formula; symmetry; case; method; remark; result
antiferrodistortive TiSrO3; -; Tc replacing Ti, spin-polarized, total moment 2 μB at charge state +1 and 3 μB at charge state 0; DD-r2SCAN; "depends on the cell's size; may include a distortion of the host itself; such values missed their lab check"; "vertical optical emission energy, conduction band to defect, charge +1 before capture 1.06 eV; vertical optical ionization energy, electron to the conduction band, initial charge state 0 2.97 eV; photon energy of vertical emission on hole capture at charge 0, if radiative 0.78 eV; vertical optical ionization energy, hole to the valence band, initial charge state +1 2.70 eV"
rutile SnO2; P42/mnm; In on Sn's site, net spin 2 μB at charge +1 and 1 μB at charge 0; DD-r2SCAN; such values missed their lab check; "vertical optical emission energy, conduction band to defect, charge +1 before capture 1.67 eV; vertical optical ionization energy, hole to the valence band, initial charge state +1 2.32 eV"
monoclinic Ga2O3; -; pair made of Al replacing Ga and an O-site vacancy, Ga site: 6-fold O coordination, mean distance 2.00 Å, O site: 3-fold Ga coordination, mean distance 1.87 Å, net moment 1 μB (q = +1) and 0 μB (q = 0), metastable geometry for q = +1; HISS; "one charge is never the lowest (negative U); the pair isn't bound at some charges; such values missed their lab check"; "vertical optical emission energy, conduction band to defect, charge +1 before capture 1.09 eV; vertical optical ionization energy, electron to the conduction band, initial charge state 0 4.12 eV"
c-In2O3; -; Co replacing In, indium site having 6 oxygen neighbours, mean distance 2.18 Å, excess of spin-up over spin-down worth 4 μB at charge 0 and 3 μB at charge -1; HISS; such values missed their lab check; "vertical optical emission energy, conduction band to defect, charge 0 before capture 0.35 eV; vertical optical ionization energy, electron to the conduction band, initial charge state -1 2.37 eV"
zinc-blende GaAs; F-43m; interstitial Ru, net spin 1 μB at charge +1 and 2 μB at charge 0; DD-r2SCAN; such values missed their lab check; "vertical optical emission energy, conduction band to defect, charge +1 before capture 0.67 eV; vertical optical ionization energy, electron to the conduction band, initial charge state 0 1.01 eV; photon energy of vertical emission on hole capture at charge 0, if radiative 0.34 eV; vertical optical ionization energy, hole to the valence band, initial charge state +1 0.68 eV"
monoclinic HfO2; P21/c; Sn on Hf's site next to Ta on Hf's site, net spin 1 μB at charge 0 and 0 μB at charge -1; HISS; "one charge is never the lowest (negative U); such values missed their lab check"; "vertical optical emission energy, conduction band to defect, charge 0 before capture 0.69 eV; vertical optical ionization energy, electron to the conduction band, initial charge state -1 3.08 eV"
hexagonal La2O3; P-3m1; C replacing O, total magnetization (μB): 1 for q = +5, 0 for q = +4, metastable minimum for q = +5; DD-r2SCAN; "it has rearranged away from the named sites; one charge is never the lowest (negative U); an unsure charge correction; such values missed their lab check"; vertical optical emission energy, conduction band to defect, charge +5 before capture 3.30 eV
ZnGaInO4; P2/m; pair made of N replacing O and Sn replacing In, cation-ordered cell, In site with 6 O neighbours (mean In–O 2.19 Å), O site with 1 Ga + 3 In neighbours (mean 2.15 Å), total moment 1 μB at q = +1 and 0 μB at q = 0; HISS; "the pair isn't bound at some charges; such values missed their lab check"; "vertical optical emission energy, conduction band to defect, charge +1 before capture 1.18 eV; vertical optical ionization energy, electron to the conduction band, initial charge state 0 3.65 eV; photon energy of vertical emission on hole capture at charge 0, if radiative 0.39 eV; vertical optical ionization energy, hole to the valence band, initial charge state +1 2.87 eV"